With HSE06-D3(BJ)//r2SCAN+rVV10, we obtain for the reaction In* + 3 F* + 2 CO(g) → In vacancy + InF3(CO)2(g) at a top In atom (originally bonded to 6 F) on InF3(01-12) (1.17 nm² cell) (remark: not checked against measurements) a net reaction energy per atom removed of 3.96 eV.

With r2SCAN+rVV10, we obtain for the etch reaction 1/2 Ga2O3(s) + 3 HCl(g) + NH3(g) → GaCl3(NH3)(g) + 1.5 H2O(g) of bulk crystalline Ga2O3 (C2/m) a net reaction energy per atom removed of -1.40 eV.

Calculations on the reaction Al* + 3 F* + 2 Si(CH3)3(OCH3)(g) → Al vacancy + AlF(OCH3)2(g) + 2 SiF(CH3)3(g) at a top Al atom (originally bonded to 4 F and 2 O) on non-crystalline AlOF (in a rebuilt form of the surface, 1.39 nm² cell) with ωB97M-V//r2SCAN+rVV10 (remark: r2SCAN+rVV10 missed its lab check on which materials etch; one site of one small amorphous model) yield a net reaction energy per atom removed of 5.33 eV.

Calculations on the reaction Hf* + 4 F* + HCl(g) → Hf vacancy + HfF3Cl(g) + HF(g) at a top Hf atom (originally bonded to 6 F) on HfF4(100) (1.52 nm² cell) with ωB97M-V//r2SCAN+rVV10 (remark: r2SCAN+rVV10 missed its lab check on which materials etch) yield a net reaction energy per atom removed of 3.86 eV.

Calculations on the reaction Zr* + 4 F* + CH3OH(g) → ZrF3(OCH3)(g) + HF(g) at the added Zr atom (originally bonded to 6 F) on β-phase ZrF4(100) with a single added ZrF4 unit (1.54 nm² cell) with ωB97M-V//r2SCAN+rVV10 (remark: r2SCAN+rVV10 missed its lab check on which materials etch) yield a net reaction energy per atom removed of 2.40 eV.

Calculations on the reaction Al* + 3 F* + 3 HI(g) → Al vacancy + AlI3(g) + 3 HF(g) at a top Al atom (originally bonded to 3 F and 3 O) on fluorinated α-Al2O3(0001) with 10.2 F/nm² (in a rebuilt form of the surface, 1.37 nm² cell) with rev-vdW-DF2//r2SCAN+rVV10 (remark: r2SCAN+rVV10 missed its lab check on which materials etch; the starting site has a lower form; the surface has many rebuilt forms, and lower ones may exist) yield a net reaction energy per atom removed of 5.04 eV.

With r2SCAN+rVV10, we obtain for the reaction Ca* + 2 F* + Al(CH3)3(g) → Ca vacancy + CaF(CH3)(g) + AlF(CH3)2(g) at a top Ca atom (originally bonded to 7 F) on CaF2(111) (1.52 nm² cell) (remark: this method missed its lab check on which materials etch) a net reaction energy per atom removed of 7.16 eV.

Calculations on the reaction Sc* + 3 F* + SiCl4(g) → Sc vacancy + ScF2Cl(g) + SiFCl3(g) at a top Sc atom (originally bonded to 5 F) on ScF3(100) at its fivefold site (1.62 nm² cell) with ωB97M-V//r2SCAN+rVV10 (remark: r2SCAN+rVV10 missed its lab check on which materials etch; the vacancy's form may be peculiar to r2SCAN+rVV10) yield a net reaction energy per atom removed of 5.04 eV.

With RPBE//r2SCAN+rVV10, we obtain for the reaction Mg* + 2 F* + CH4(g) → Mg vacancy + MgF(CH3)(g) + HF(g) at a top Mg atom (originally bonded to 5 F) on MgF2(110) (1.58 nm² cell) (remark: r2SCAN+rVV10 missed its lab check on which materials etch) a net reaction energy per atom removed of 6.30 eV.

With RPBE//r2SCAN+rVV10, we obtain for the reaction Al* + 3 F* + H2(g) → AlHF2(g) + HF(g) at the added Al atom (originally bonded to 5 F) on alpha-AlF3 (01-12) slab with one surplus AlF3 formula unit on the surface (1.92 nm² cell) (remark: r2SCAN+rVV10 missed its lab check on which materials etch) a net reaction energy per atom removed of 3.24 eV.

With ωB97M-V//r2SCAN+rVV10, we obtain for the reaction Y* + 3 F* + 2 SiCl4(g) → Y vacancy + YFCl2(g) + 2 SiFCl3(g) at a top Y atom (originally bonded to 3 O and 3 F) on fluorinated (111)-oriented slab of bixbyite Y2O3 with 3.1 × 10¹⁴ fluorine atoms per cm² (1.94 nm² cell) (remark: r2SCAN+rVV10 missed its lab check on which materials etch) a net reaction energy per atom removed of 8.00 eV.

With r2SCAN+rVV10, we obtain for the reaction In* + 3 F* + 2 Sn(acac)2(g) → In vacancy + InF(acac)2(g) + 2 SnF(acac)(g) at a top In atom (originally bonded to 3 O and 3 F) on fluorinated (111)-oriented slab of bixbyite In2O3 with 3.4 × 10¹⁴ fluorine atoms per cm² (1.78 nm² cell) (remark: this method missed its lab check on which materials etch) a net reaction energy per atom removed of 4.84 eV.

With rev-vdW-DF2//r2SCAN+rVV10, we obtain for the reaction Hf* + 4 F* + 3 C2H6(g) → Hf vacancy + HfF(C2H5)3(g) + 3 HF(g) at a top Hf atom (originally bonded to 6 F) on HfF4(100) (1.52 nm² cell) (remark: r2SCAN+rVV10 missed its lab check on which materials etch) a net reaction energy per atom removed of 9.98 eV.

With ωB97M-V//r2SCAN+rVV10, we obtain for the reaction Hf* + 4 F* + 4 C2H6(g) → Hf vacancy + Hf(C2H5)4(g) + 4 HF(g) at a top Hf atom (originally bonded to 5 F and 1 O) on am-HfO2 with 6.7 F per nm² of surface (1.19 nm² cell) (remark: r2SCAN+rVV10 missed its lab check on which materials etch; one patch of a glass that a learned potential made; the surface is metastable, as it has a lower form) a net reaction energy per atom removed of 14.43 eV.

With rev-vdW-DF2//r2SCAN+rVV10, we obtain for the reaction La* + 3 Cl* + Hacac(g) → La vacancy + LaCl2(acac)(g) + HCl(g) at a top La atom (originally bonded to 8 Cl) on LaCl3(10-10) (1.96 nm² cell) (remark: r2SCAN+rVV10 missed its lab check on which materials etch) a net reaction energy per atom removed of 3.90 eV.

With HSE06-D3(BJ)//r2SCAN+rVV10, we obtain for the etch reaction LaF3(s) + HCOOH(g) → LaF2(HCOO)(g) + HF(g) of bulk LaF3 (P-3c1) (remark: only r2SCAN+rVV10 has a lab check's verdict) a net reaction energy per atom removed of 4.19 eV.

Calculations on the etch reaction NiCl2(s) + 2 CH3SH(g) → Ni(SCH3)2(g) + 2 HCl(g) of bulk crystalline NiCl2 (R-3m) with HSE06-D3(BJ)//r2SCAN+rVV10 (remark: only r2SCAN+rVV10 has a lab check's verdict; another spin state is close in energy) yield a net reaction energy per atom removed of 3.38 eV.

Calculations on the etch reaction ZnO(s) + 2 HCl(g) + 2 N2H4(g) → ZnCl2(N2H4)2(g) + H2O(g) of bulk crystalline ZnO (P63mc) with HSE06-D3(BJ)//r2SCAN+rVV10 (remark: only r2SCAN+rVV10 has a lab check's verdict; the last uptake includes an O atom's return to its site) yield a net reaction energy per atom removed of -2.01 eV.

With r2SCAN+rVV10, we obtain for the reaction Zn* + 2 Cl* + 2 CH3OH(g) → Zn vacancy + Zn(OCH3)2(g) + 2 HCl(g) at a top Zn atom (originally bonded to 4 Cl) on δ-ZnCl2(100) (1.82 nm² cell) (remark: this method missed its lab check on which materials etch) a net reaction energy per atom removed of 4.67 eV.

With ωB97M-V//r2SCAN+rVV10, we obtain for the etch reaction MgO(s) + 2 HCl(g) + PMe3(g) → MgCl2(PMe3)(g) + H2O(g) of bulk crystalline MgO (Fm-3m) (remark: only r2SCAN+rVV10 has a lab check's verdict) a net reaction energy per atom removed of 0.37 eV.

With r2SCAN+rVV10, we obtain for the reaction La* + 3 Hhfac(g) → La vacancy holding 3 H + La(hfac)3(g) at a top La atom (originally bonded to 6 O) on clean hexagonal La2O3(0001) surface (1.20 nm² cell) (remark: this method missed its lab check on which materials etch) a net reaction energy per atom removed of -2.34 eV.

Calculations on the etch reaction GaF3(s) + 2 HI(g) → GaFI2(g) + 2 HF(g) of bulk GaF3 (R-3c) with rev-vdW-DF2//r2SCAN+rVV10 (remark: only r2SCAN+rVV10 has a lab check's verdict) yield a net reaction energy per atom removed of 1.03 eV.

Calculations on the reaction Li* + F* + Zn(C2H5)2(g) → Li vacancy + Li(C2H5)(g) + ZnF(C2H5)(g) at a top Li atom (originally bonded to 5 F) on LiF(100) (1.18 nm² cell) with r2SCAN+rVV10 (remark: this method missed its lab check on which materials etch) yield a net reaction energy per atom removed of 5.70 eV.

Calculations on the etch reaction MgCl2(s) + NMe3(g) → MgCl2(NMe3)(g) of bulk crystalline MgCl2 (R-3m) with r2SCAN+rVV10 yield a net reaction energy per atom removed of 1.29 eV.